Calculated properties

[PBEsol] SrHfO3 with the perovskite structure, (001)-oriented film under +1% biaxial strain, Pnma phase, pseudocubic axes with a ≤ b, single domain, constant strain, T = 0 K (remark: not checked against measurements): avg. static dielectric constant κ = 32.3, static dielectric constant ε_s normal to the film plane = 29.6, a-axis static dielectric constant = 33.7, b-axis static dielectric constant = 33.7, static dielectric tensor component ε_cc = 29.6
[r2SCAN+rVV10] Si3N4(10-10) (β phase, clean surface + 4.5 adsorbed HCl per nm²), removal of one surface atom as NH3(g), simulation cell with a 1.32 nm² cross-section parallel to the surface (remark: not checked against measurements; a rebuilt layer, which a real surface needn't reach; an upper bound): lowest removal energy found among the sites, with any ligands supplied by the surface = 6.90 eV